Calculated properties

PBEsol + harmonic transition-state theory on rescaled r2SCAN geometries and vibrations run on hexagonal pentatitanium trisilicide (P6_3/mcm), diffusion of interstitial fluorine, along [001], the fastest diffusion direction, p(HF) = p(H2) = 1 bar, assuming a dilute solution and no compound formation (remark: not checked against measurements; beyond the dilute limit, so only a formal value) finished: log10 permeability in atoms/(m·s) at 100 °C = 8.7, log10 permeability in atoms/(m·s) at 400 °C = 12.4, log10 permeability in atoms/(m·s) at 800 °C = 14.2
r2SCAN + harmonic transition-state theory run on cubic titanium carbide (Fm-3m), diffusion of interstitial chlorine, lowest-energy state has Cl occupying a C site with that C displaced, Cl2 partial pressure 1 bar, assuming dilute solution and no compound (remark: not checked against measurements; the lowest interstitial has a host atom off its site, which may take a high barrier to reach; the small cell strains the saddle, raising its energy; a lower path may have been missed) finished: log10 permeability in atoms/(m·s) at 100 °C = -112.2, log10 permeability in atoms/(m·s) at 400 °C = -53.8, log10 permeability in atoms/(m·s) at 800 °C = -26.6
PBEsol + harmonic transition-state theory on rescaled r2SCAN geometries and vibrations run on W (Pm-3n), B migration by the interstitial mechanism, under 1 bar each of B2H6 and H2, as if the solution stayed dilute and no compound formed (remark: the same calculation in r2SCAN missed its lab check on diffusivities) finished: log10 permeability in atoms/(m·s) at 100 °C = -3.7, log10 permeability in atoms/(m·s) at 400 °C = 10.3, log10 permeability in atoms/(m·s) at 800 °C = 16.9